When BaPbUCoO₆ [F-43m, #216] is calculated with PBEsol+SOC (remark: doubtful: the cell and its end members may not have kept one structure), the enthalpy of mixing ΔH_mix from the Fm-3m end members Ba₂UCoO₆ and Pb₂UCoO₆ is -0.540 meV atom⁻¹.